Relaxed structures from a DFT study of Zn on Si's site next to interstitial Ni in Si (Fd-3m)

They can include metastable forms and reference structures, such as a clean host or a free molecule. Learned potentials proposed many of the starting structures, and made any amorphous part.

A periodic cell (NiSi255Zn), relaxed in r2SCAN:
257
Lattice="-10.8885 10.8885 10.8885 10.8885 -10.8885 10.8885 10.8885 10.8885 -10.8885" pbc="T T T"
Si 12.24 9.527 -6.806
Si 9.521 12.25 -6.806
Si 10.888 5.445 -5.444
Si 8.165 8.165 -5.446
Si 13.605 8.17 -5.442
Si 5.447 10.888 -5.444
Si 10.88 10.891 -5.447
Si 9.53 4.083 -4.08
Si 6.809 6.802 -4.084
Si 12.247 6.808 -4.08
Si 4.097 9.521 -4.077
Si 9.522 9.533 -4.088
Si 6.805 12.252 -4.08
Si 5.441 2.725 -2.726
Si 10.893 2.724 -2.718
Si 2.724 5.442 -2.721
Si 8.168 5.444 -2.723
Si 13.611 5.446 -2.724
Si 5.453 8.162 -2.718
Si 10.882 8.175 -2.731
Si 2.751 10.884 -2.705
Si 8.165 10.89 -2.721
Si 5.443 13.616 -2.72
Si 9.529 1.365 -1.356
Si 6.803 4.084 -1.364
Si 12.254 4.087 -1.36
Si 17.696 4.078 -1.362
Si 4.085 6.805 -1.361
Si 9.527 6.818 -1.373
Si 1.369 9.523 -1.36
Si 6.809 9.528 -1.357
Si 12.247 9.525 -1.364
Si 9.525 12.25 -1.358
Si 4.1 12.249 -1.348
Si 10.908 0.028 0.013
Si 2.709 2.725 -0.006
Si 8.171 2.735 -0.003
Si 13.633 2.727 -0.012
Si 19.052 2.717 0.001
Si -0.005 5.435 0.01
Si 5.442 5.445 -0.001
Si 10.886 5.464 -0.02
Si 2.724 8.165 0.003
Si 8.168 8.167 0
Si 0.016 10.884 0.008
Si 5.454 10.89 0.009
Si 2.726 13.611 -0.003
Si 2.711 19.052 -0.007
Si 4.061 -1.342 1.348
Si 6.762 1.378 1.32
Si 9.545 4.104 1.34
Si 14.967 -1.354 1.367
Si 9.564 -1.306 1.417
Si 1.344 1.366 1.352
Si 12.272 1.398 1.359
Si 17.693 1.358 1.361
Si 4.066 4.091 1.354
Si 14.985 4.089 1.356
Si 1.354 6.809 1.36
Si 6.803 6.808 1.36
Si 12.254 6.804 1.357
Si -1.357 9.53 1.363
Si 4.083 9.53 1.361
Si 9.53 9.524 1.362
Si 6.811 12.25 1.367
Si 1.369 12.252 1.366
Si 4.085 14.974 1.362
Si 1.354 17.689 1.356
Si 2.695 0.004 2.714
Si 8.03 -0.026 2.679
Si 13.601 0.006 2.73
Si 19.052 -0.006 2.718
Si -0.012 2.722 2.722
Si 5.42 2.73 2.714
Si 16.335 2.722 2.723
Si 10.893 2.758 2.687
Si -2.725 5.444 2.727
Si 8.17 5.447 2.71
Si 2.709 5.45 2.719
Si 13.633 5.457 2.717
Si -0.002 8.169 2.725
Si 5.441 8.17 2.72
Si 10.893 8.163 2.72
Si -2.72 10.891 2.721
Si 2.725 10.89 2.726
Si 8.17 10.887 2.723
Si -0.005 13.608 2.719
Si 5.445 13.611 2.723
Si 2.707 16.321 2.718
Si -0.005 19.049 2.719
Si 10.905 -2.709 2.755
Si 12.272 4.085 4.046
Si 6.803 -1.46 4.078
Si 12.279 -1.368 4.123
Si 17.693 -1.364 4.081
Si 4.05 1.375 4.07
Zn 9.687 1.366 4.078
Si 14.974 1.36 4.084
Si -4.084 4.083 4.086
Si 1.344 4.092 4.078
Si 6.761 4.124 4.066
Si -1.366 6.809 4.085
Si 4.056 6.828 4.076
Si 9.529 6.8 4.079
Si -4.079 9.533 4.083
Si 1.353 9.537 4.084
Si 6.805 9.526 4.081
Si 12.25 9.525 4.084
Si 4.085 12.25 4.086
Si -1.363 12.25 4.084
Si -4.078 14.966 4.083
Si 1.352 14.965 4.085
Si -1.364 17.691 4.083
Si 4.056 17.679 4.09
Ni 7.524 0.635 4.808
Si 13.639 -2.739 5.449
Si 5.4 0.013 5.431
Si 2.695 2.73 5.44
Si 13.601 2.714 5.438
Si -5.445 5.445 5.446
Si 10.908 5.432 5.416
Si -0.009 5.452 5.449
Si 5.411 5.477 5.434
Si -2.724 8.17 5.447
Si 2.707 8.18 5.448
Si 8.168 8.163 5.438
Si -5.442 10.889 5.445
Si -0.004 10.893 5.447
Si 5.446 10.888 5.444
Si 10.884 10.886 5.44
Si -2.718 13.61 5.446
Si 2.72 13.609 5.445
Si -5.434 16.324 5.443
Si 5.441 16.33 5.444
Si 8.192 -2.757 5.467
Si 10.909 -0.037 5.481
Si -2.725 2.727 5.451
Si 8.03 2.765 5.468
Si 9.564 4.027 6.749
Si 6.808 -4.1 6.813
Si 12.258 -4.084 6.81
Si 4.095 -1.371 6.815
Si 9.553 -1.382 6.825
Si 12.279 1.321 6.813
Si 1.352 1.361 6.806
Si -1.364 4.092 6.815
Si 4.061 4.096 6.786
Si 14.967 4.077 6.799
Si -4.084 6.807 6.808
Si 1.351 6.814 6.81
Si 6.806 6.799 6.795
Si 12.25 6.798 6.796
Si -6.804 9.528 6.806
Si -1.364 9.531 6.808
Si 4.085 9.527 6.805
Si 9.524 9.524 6.801
Si 1.361 12.249 6.808
Si 6.809 12.249 6.8
Si -4.083 12.251 6.806
Si 4.081 14.971 6.804
Si 6.804 1.367 6.904
Si 8.171 5.403 8.121
Si 8.172 -5.454 8.173
Si 5.458 -2.73 8.174
Si 10.889 -2.745 8.189
Si 2.716 -0.002 8.163
Si 8.192 -0.023 8.201
Si -0.005 2.725 8.172
Si 5.378 2.734 8.178
Si 10.906 2.689 8.153
Si 13.611 5.44 8.162
Si -2.723 5.461 8.183
Si 2.711 5.451 8.169
Si -5.442 8.169 8.171
Si -0.004 8.178 8.177
Si 5.447 8.162 8.164
Si 10.884 8.156 8.155
Si -2.721 10.895 8.17
Si 2.726 10.89 8.168
Si 8.164 10.886 8.163
Si 5.451 13.61 8.159
Si 12.242 -6.804 9.524
Si 4.085 -4.084 9.528
Si 9.529 -4.098 9.542
Si 6.808 -1.368 9.544
Si 4.056 1.354 9.543
Si 9.544 1.355 9.541
Si -4.083 4.09 9.533
Si 1.354 4.089 9.532
Si 6.808 4.067 9.506
Si 12.248 4.074 9.517
Si -6.806 6.806 9.527
Si 4.082 6.806 9.527
Si 9.524 6.78 9.502
Si -4.083 9.538 9.534
Si 1.362 9.536 9.535
Si 6.804 9.525 9.525
Si 12.239 9.523 9.519
Si 9.523 12.248 9.523
Si -6.832 12.257 9.505
Si 4.095 12.252 9.518
Si -1.364 6.831 9.552
Si 5.454 -5.442 10.886
Si 2.723 -2.72 10.887
Si 8.173 -2.728 10.898
Si -0.001 0 10.888
Si 5.442 0.001 10.891
Si -2.723 2.725 10.891
Si 2.707 2.726 10.901
Si 8.167 2.716 10.883
Si 5.447 5.437 10.877
Si 10.886 5.435 10.877
Si -5.442 5.456 10.895
Si -0.003 5.455 10.898
Si 8.165 8.15 10.872
Si -2.718 8.211 10.929
Si 2.722 8.17 10.892
Si -5.477 10.898 10.856
Si 5.443 10.886 10.888
Si 10.88 10.884 10.881
Si 6.805 1.362 12.249
Si 4.085 4.082 12.247
Si 9.524 4.082 12.245
Si 6.805 6.8 12.243
Si 9.524 9.517 12.24
Si 9.519 -6.809 12.253
Si 6.808 -4.082 12.254
Si 4.082 -1.359 12.25
Si 1.352 1.36 12.257
Si -1.364 4.088 12.251
Si -4.081 6.826 12.265
Si 1.36 6.815 12.258
Si 5.451 -2.714 13.611
Si 2.72 0 13.612
Si -0.005 2.725 13.614
Si 5.445 2.721 13.61
Si -2.722 5.449 13.616
Si 2.727 5.447 13.61
Si 8.165 5.442 13.608
Si -5.51 8.154 13.598
Si 5.443 8.164 13.605
Si 4.096 -4.073 14.969
Si -1.363 1.361 14.971
Si 4.085 1.359 14.971
Si -4.084 4.084 14.971
Si 1.369 4.079 14.969
Si -1.344 6.791 14.977
Si 4.1 6.793 14.973
Si 2.726 -2.724 16.331
Si -2.721 2.723 16.331
Si 2.725 2.719 16.331
Si 0.016 5.436 16.337
Si 1.353 1.361 17.685
Si -1.358 4.081 17.691
Si 4.083 4.083 17.691
Si 2.707 -0.004 19.041
Si -0.003 2.719 19.052

A periodic cell (NiSi255Zn), relaxed in HSE06:
257
Lattice="-10.8781 10.8781 10.8781 10.8781 -10.8781 10.8781 10.8781 10.8781 -10.8781" pbc="T T T"
Si 6.799 9.515 -6.801
Si 12.228 9.517 -6.799
Si 9.512 12.238 -6.799
Si 10.877 5.438 -5.439
Si 8.158 8.157 -5.441
Si 13.589 8.159 -5.438
Si 5.443 10.877 -5.438
Si 10.87 10.881 -5.442
Si 9.521 4.077 -4.076
Si 6.804 6.794 -4.079
Si 12.234 6.8 -4.076
Si 4.096 9.511 -4.072
Si 9.513 9.524 -4.085
Si 6.799 12.24 -4.076
Si 5.436 2.721 -2.723
Si 10.884 2.721 -2.716
Si 2.722 5.436 -2.718
Si 8.161 5.438 -2.72
Si 13.599 5.44 -2.722
Si 5.45 8.153 -2.714
Si 10.873 8.168 -2.729
Si 2.754 10.873 -2.698
Si 8.158 10.88 -2.718
Si 5.44 13.603 -2.717
Si 9.521 1.364 -1.355
Si 6.797 4.079 -1.362
Si 12.244 4.083 -1.359
Si 4.082 6.798 -1.359
Si 9.518 6.813 -1.374
Si 1.369 9.514 -1.359
Si 6.804 9.518 -1.355
Si 12.234 9.516 -1.361
Si 4.1 12.237 -1.344
Si 10.9 0.032 0.013
Si 2.707 2.721 -0.006
Si 8.165 2.732 -0.002
Si 13.627 2.725 -0.017
Si 19.035 2.714 0
Si -0.003 5.428 0.011
Si 5.438 5.438 0.001
Si 10.878 5.463 -0.024
Si 2.722 8.157 0.003
Si 8.161 8.159 0.001
Si 0.016 10.874 0.007
Si 5.452 10.879 0.011
Si 2.725 13.598 -0.003
Si 2.709 19.033 -0.007
Si 4.056 -1.341 1.345
Si 6.749 1.378 1.313
Si 9.538 4.106 1.333
Si 14.954 -1.353 1.366
Si 9.56 -1.302 1.417
Si 1.343 1.364 1.352
Si 12.269 1.399 1.353
Si 17.677 1.356 1.36
Si 4.062 4.085 1.354
Si 14.973 4.085 1.354
Si 1.353 6.802 1.359
Si 6.797 6.801 1.36
Si 12.244 6.798 1.356
Si -1.355 9.521 1.362
Si 4.08 9.521 1.36
Si 9.521 9.515 1.362
Si 1.368 12.241 1.363
Si 6.806 12.239 1.367
Si 4.082 14.961 1.36
Si 1.352 17.671 1.353
Si 2.693 0.003 2.712
Si 8.006 -0.037 2.669
Si 13.591 0.006 2.727
Si 19.035 -0.007 2.715
Si -0.011 2.719 2.72
Si 5.415 2.726 2.713
Si 16.321 2.719 2.721
Si 10.902 2.771 2.668
Si -2.721 5.439 2.725
Si 2.707 5.445 2.718
Si 8.165 5.442 2.707
Si 13.627 5.456 2.714
Si -0.002 8.161 2.723
Si 5.436 8.162 2.718
Si 10.884 8.155 2.718
Si -2.717 10.881 2.719
Si 2.722 10.88 2.723
Si 8.163 10.876 2.721
Si -0.004 13.594 2.716
Si 5.44 13.598 2.72
Si 2.704 16.305 2.715
Si -0.005 19.031 2.716
Si 10.898 -2.706 2.755
Si 12.269 4.086 4.041
Si 6.785 -1.461 4.082
Si 12.275 -1.372 4.121
Si 4.046 1.371 4.068
Zn 9.709 1.364 4.075
Si 14.962 1.359 4.08
Si -4.079 4.079 4.083
Si 1.343 4.087 4.075
Si 6.749 4.126 4.061
Si -1.363 6.803 4.082
Si 4.051 6.823 4.072
Si 9.521 6.795 4.075
Si -4.074 9.525 4.08
Si 1.352 9.528 4.08
Si 6.799 9.517 4.078
Si -1.36 12.239 4.08
Si 4.081 12.238 4.081
Si -4.072 14.95 4.079
Si 1.351 14.95 4.08
Si -1.362 17.673 4.078
Si 4.052 17.66 4.086
Ni 7.5 0.674 4.765
Si 13.632 -2.741 5.445
Si 5.384 0.004 5.435
Si -2.721 2.724 5.446
Si 2.693 2.727 5.436
Si 13.591 2.712 5.433
Si -5.438 5.44 5.442
Si -0.008 5.446 5.445
Si 10.9 5.426 5.407
Si 5.404 5.475 5.43
Si -2.721 8.162 5.443
Si 2.704 8.173 5.444
Si 8.16 8.155 5.433
Si -5.437 10.879 5.44
Si -0.004 10.883 5.442
Si 5.441 10.877 5.439
Si 10.874 10.875 5.434
Si -2.715 13.596 5.441
Si 2.718 13.595 5.439
Si -5.426 16.306 5.438
Si 5.437 16.314 5.438
Si 8.184 -2.753 5.464
Si 10.917 -0.052 5.491
Si 8.006 2.771 5.476
Si 9.56 4.022 6.741
Si 6.802 -4.096 6.807
Si 12.247 -4.08 6.804
Si 4.081 -1.377 6.816
Si 9.545 -1.384 6.823
Si 12.275 1.318 6.811
Si 1.35 1.36 6.801
Si -1.363 4.089 6.81
Si 4.056 4.094 6.78
Si 14.954 4.073 6.792
Si -4.079 6.801 6.802
Si 1.35 6.808 6.805
Si 6.8 6.792 6.789
Si 12.239 6.79 6.79
Si -6.797 9.518 6.8
Si -1.362 9.522 6.802
Si 4.081 9.517 6.799
Si 9.516 9.515 6.795
Si -4.079 12.239 6.8
Si 1.361 12.237 6.802
Si 6.805 12.237 6.792
Si 4.078 14.956 6.797
Si 6.785 1.357 6.901
Si 10.898 2.684 8.145
Si 8.165 5.395 8.11
Si 10.874 8.147 8.147
Si 5.449 13.597 8.148
Si 8.166 -5.449 8.165
Si 5.452 -2.729 8.168
Si 10.88 -2.745 8.184
Si 2.711 -0.001 8.158
Si 8.184 -0.025 8.192
Si -0.005 2.723 8.165
Si 5.371 2.733 8.172
Si 2.709 5.446 8.162
Si 13.599 5.435 8.154
Si -2.719 5.457 8.177
Si -5.436 8.16 8.164
Si -0.004 8.17 8.17
Si 5.443 8.153 8.157
Si -2.718 10.884 8.162
Si 2.724 10.879 8.161
Si 8.157 10.875 8.155
Si 6.803 -6.804 9.517
Si 12.231 -6.798 9.515
Si 4.081 -4.082 9.521
Si 9.521 -4.096 9.535
Si 6.802 -1.368 9.535
Si -1.362 1.361 9.522
Si 4.052 1.353 9.535
Si 9.534 1.354 9.531
Si -4.079 4.087 9.524
Si 1.352 4.086 9.524
Si 6.801 4.063 9.497
Si 12.237 4.07 9.507
Si -6.799 6.799 9.518
Si -1.364 6.826 9.546
Si 4.079 6.799 9.518
Si 9.515 6.772 9.491
Si -4.078 9.528 9.525
Si 1.361 9.527 9.527
Si 6.799 9.515 9.517
Si 12.228 9.513 9.51
Si -6.828 12.245 9.494
Si 4.096 12.24 9.506
Si 9.515 12.235 9.514
Si -5.474 10.888 10.842
Si 5.451 -5.437 10.876
Si 2.721 -2.717 10.877
Si 8.166 -2.726 10.888
Si -0.001 0 10.879
Si 5.437 0.001 10.881
Si -2.72 2.723 10.881
Si 2.704 2.724 10.891
Si 8.159 2.713 10.873
Si 5.443 5.432 10.866
Si 10.876 5.429 10.866
Si -5.435 5.451 10.885
Si -0.002 5.451 10.888
Si 8.159 8.141 10.86
Si -2.713 8.207 10.922
Si 2.721 8.163 10.883
Si 5.44 10.875 10.878
Si 10.87 10.872 10.871
Si 9.511 -6.803 12.242
Si 6.803 -4.078 12.243
Si 4.078 -1.358 12.239
Si 1.351 1.359 12.246
Si 6.799 1.36 12.237
Si -1.362 4.085 12.24
Si 4.082 4.079 12.235
Si 9.516 4.077 12.232
Si 1.359 6.81 12.247
Si 6.8 6.794 12.231
Si 9.515 9.507 12.228
Si -4.077 6.82 12.254
Si 5.448 -2.709 13.598
Si 2.718 0 13.6
Si -0.004 2.723 13.601
Si 5.44 2.719 13.597
Si -2.719 5.445 13.604
Si 2.725 5.442 13.597
Si 8.158 5.436 13.594
Si -5.507 8.145 13.584
Si 5.44 8.156 13.592
Si 4.096 -4.067 14.956
Si 1.361 -1.363 14.959
Si -1.36 1.359 14.957
Si 4.081 1.358 14.957
Si -4.08 4.08 14.957
Si 1.368 4.076 14.954
Si -1.344 6.787 14.963
Si 4.1 6.783 14.958
Si 2.724 -2.722 16.316
Si -2.717 2.72 16.314
Si 2.722 2.716 16.315
Si 0.016 5.432 16.321
Si 1.352 1.359 17.667
Si -1.355 4.077 17.674
Si 4.08 4.079 17.674
Si 2.704 -0.005 19.022
Si -0.002 2.716 19.034

A periodic cell (NiSi255Zn, net moment 2 μB), relaxed in HSE06:
257
Lattice="-10.8781 10.8781 10.8781 10.8781 -10.8781 10.8781 10.8781 10.8781 -10.8781" pbc="T T T"
Si 10.876 8.158 -8.16
Si 9.516 6.799 -6.799
Si 10.874 5.438 -5.44
Si 8.155 8.159 -5.44
Si 13.591 8.158 -5.442
Si 5.437 16.317 -5.438
Si 4.081 4.078 -4.077
Si 9.517 4.08 -4.077
Si 6.796 6.798 -4.078
Si 12.234 6.801 -4.082
Si 9.514 9.529 -4.09
Si 6.795 12.238 -4.08
Si 5.442 2.72 -2.715
Si 10.879 2.721 -2.719
Si 2.722 5.438 -2.718
Si 8.157 5.439 -2.717
Si 13.6 5.442 -2.728
Si 5.436 8.161 -2.721
Si 10.876 8.176 -2.737
Si 8.155 10.879 -2.72
Si 5.435 13.599 -2.722
Si 4.082 1.359 -1.357
Si 9.52 1.362 -1.356
Si 1.361 4.077 -1.359
Si 6.804 4.073 -1.351
Si 12.244 4.086 -1.369
Si 4.082 6.798 -1.359
Si 9.517 6.825 -1.386
Si 14.954 6.796 -1.356
Si 1.365 9.523 -1.357
Si 6.797 9.518 -1.359
Si 4.076 12.237 -1.363
Si 1.36 14.958 -1.361
Si 6.797 14.956 -1.362
Si 0 -0.002 0
Si 5.449 0.007 0.006
Si 10.878 0.013 0.015
Si 16.315 -0.001 0
Si 2.722 2.718 0
Si 8.171 2.72 0.015
Si 13.639 2.727 -0.042
Si 19.037 2.716 0.001
Si 0.003 5.424 0.016
Si 5.442 5.438 0.001
Si 10.885 5.481 -0.042
Si 2.722 8.157 0.001
Si 8.157 8.157 0
Si -0.001 10.877 0
Si 5.436 10.878 -0.002
Si 10.874 10.879 0.001
Si 2.719 13.597 -0.002
Si 5.437 16.316 -0.003
Si 2.718 19.035 -0.003
Si 12.288 1.387 1.31
Si 9.545 4.13 1.31
Si 4.077 -1.355 1.354
Si 14.948 -1.354 1.366
Si 20.395 -1.36 1.359
Si 9.511 -1.346 1.385
Si 1.36 1.36 1.36
Si 6.812 1.353 1.385
Si 17.674 1.358 1.36
Si -1.362 4.071 1.368
Si 4.08 4.08 1.36
Si 14.967 4.086 1.353
Si 1.361 6.798 1.362
Si 6.804 6.79 1.366
Si 12.244 6.809 1.353
Si -1.358 9.52 1.363
Si 4.081 9.517 1.361
Si 9.517 9.516 1.36
Si 1.36 12.238 1.359
Si 6.798 12.237 1.359
Si -1.36 14.958 1.359
Si 4.078 14.955 1.359
Si 1.357 17.676 1.359
Si 11.01 2.852 2.587
Si 10.88 -2.716 2.718
Si 16.313 -2.716 2.719
Si 2.719 -0.001 2.72
Si 13.583 0.013 2.719
Si 19.035 -0.001 2.719
Si 0.001 2.716 2.723
Si 5.442 2.721 2.718
Si 16.316 2.721 2.718
Si -2.719 5.438 2.723
Si 2.722 5.439 2.721
Si 8.171 5.425 2.72
Si 13.639 5.481 2.713
Si 0.001 8.158 2.722
Si 5.442 8.155 2.719
Si 10.879 8.158 2.718
Si -2.714 10.884 2.721
Si 2.719 10.876 2.719
Si 8.157 10.877 2.719
Si -0.004 13.594 2.719
Si 5.438 13.596 2.719
Si 2.703 16.302 2.716
Si 8.117 -0.041 2.763
Zn 9.702 1.544 3.895
Si 14.954 -4.076 4.081
Si 1.357 -1.358 4.077
Si 6.742 -1.416 4.062
Si 17.674 -1.359 4.079
Si 12.212 -1.346 4.086
Si -1.363 1.361 4.078
Si 4.081 1.365 4.075
Si 14.953 1.362 4.077
Si -4.082 4.08 4.081
Si 1.36 4.08 4.079
Si 6.812 4.054 4.086
Si 12.288 4.13 4.052
Si -1.36 6.799 4.081
Si 4.082 6.796 4.081
Si 9.52 6.795 4.077
Si -4.069 9.529 4.083
Si 1.36 9.518 4.081
Si 6.799 9.516 4.079
Si -1.359 12.239 4.082
Si 4.079 12.236 4.079
Si 1.351 14.949 4.081
Si -4.081 14.959 4.081
Si 4.053 17.652 4.084
Ni 8.377 0.218 5.22
Si 10.877 -5.439 5.44
Si 16.314 -5.437 5.439
Si 8.153 -2.733 5.444
Si 13.591 -2.709 5.432
Si -0.002 0.006 5.434
Si 5.426 -0.005 5.444
Si 16.314 0.002 5.437
Si -2.722 2.72 5.44
Si 2.719 2.719 5.44
Si 13.583 2.72 5.426
Si 0 5.439 5.441
Si 5.449 5.433 5.432
Si 10.878 5.424 5.426
Si -2.719 8.159 5.442
Si 2.721 8.156 5.439
Si 8.161 8.156 5.437
Si 13.597 8.157 5.441
Si -5.439 10.879 5.442
Si 0 10.877 5.441
Si 5.439 10.876 5.438
Si -2.721 13.599 5.441
Si 2.718 13.594 5.439
Si 5.438 16.311 5.436
Si 10.834 -0.042 5.481
Si 8.117 2.676 5.481
Si 6.79 -4.086 6.807
Si 12.243 -4.081 6.794
Si 4.072 -1.368 6.807
Si 14.953 -1.357 6.796
Si 1.357 1.362 6.797
Si 12.212 1.353 6.785
Si -1.361 4.081 6.8
Si 4.077 4.085 6.794
Si 9.511 4.054 6.785
Si 14.948 4.073 6.793
Si -4.081 6.798 6.801
Si 1.358 6.801 6.801
Si 6.801 6.795 6.796
Si 12.231 6.79 6.793
Si -6.8 9.518 6.801
Si -1.36 9.519 6.802
Si 4.078 9.517 6.8
Si 9.518 9.516 6.799
Si -4.079 12.238 6.802
Si 1.36 12.237 6.801
Si 6.809 12.235 6.788
Si 4.081 14.954 6.796
Si 9.536 -1.416 6.856
Si 6.742 1.378 6.856
Si 13.591 0.007 8.148
Si 8.165 5.433 8.148
Si 5.456 13.596 8.141
Si 10.879 -8.16 8.16
Si 8.161 -5.445 8.159
Si 10.894 -2.767 8.206
Si 5.433 -2.725 8.164
Si 2.713 0.003 8.159
Si 8.153 -0.005 8.172
Si -0.002 2.721 8.16
Si 5.391 2.736 8.206
Si 10.879 2.721 8.156
Si -2.72 5.441 8.161
Si 2.718 5.442 8.16
Si 13.596 5.438 8.155
Si -5.438 8.16 8.161
Si 0 8.162 8.163
Si 5.44 8.156 8.157
Si 10.878 8.155 8.156
Si -8.157 10.878 8.161
Si -2.718 10.881 8.162
Si 2.719 10.877 8.161
Si 8.159 10.876 8.159
Si 9.519 -9.52 9.519
Si 6.802 -6.802 9.516
Si 9.513 -4.105 9.544
Si 1.356 -1.357 9.516
Si 6.79 -1.368 9.526
Si -1.362 1.36 9.519
Si 4.053 1.355 9.544
Si 9.523 1.365 9.516
Si 1.357 4.081 9.519
Si 6.803 4.085 9.521
Si -6.8 6.798 9.516
Si -1.361 6.802 9.522
Si 4.078 6.802 9.519
Si 9.517 6.796 9.515
Si -4.077 9.521 9.522
Si 1.353 9.524 9.527
Si 6.798 9.517 9.519
Si 12.236 9.517 9.516
Si 4.105 12.238 9.492
Si 5.448 -5.436 10.876
Si 2.722 -2.711 10.876
Si 8.161 -2.72 10.885
Si 5.438 0.003 10.885
Si -2.722 2.721 10.878
Si 2.703 2.723 10.894
Si 8.157 2.719 10.878
Si -0.002 5.442 10.879
Si 5.437 5.442 10.88
Si 10.877 5.439 10.876
Si -2.713 8.17 10.884
Si 2.718 8.162 10.88
Si 8.158 8.156 10.876
Si 6.801 -4.077 12.241
Si 4.081 -1.357 12.241
Si 1.351 1.358 12.247
Si 6.8 1.362 12.241
Si -1.36 4.08 12.238
Si 4.078 4.081 12.24
Si -4.075 6.797 12.233
Si 1.36 6.8 12.238
Si 6.797 6.801 12.239
Si 5.456 -2.702 13.6
Si 2.718 0.001 13.601
Si -0.004 2.721 13.601
Si 5.438 2.721 13.6
Si -2.721 5.439 13.599
Si 2.719 5.442 13.599
Si 8.156 5.439 13.597
Si -5.487 8.111 13.582
Si 4.105 -4.053 14.958
Si 1.36 -1.362 14.959
Si -1.359 1.357 14.956
Si 4.079 1.36 14.96
Si -4.078 4.077 14.955
Si 1.36 4.08 14.958
Si -1.356 6.801 14.953
Si 0 -0.002 16.318
Si -2.714 2.718 16.312
Si 2.719 2.721 16.319
Si 1.36 1.359 17.678
Si -1.358 4.077 17.676
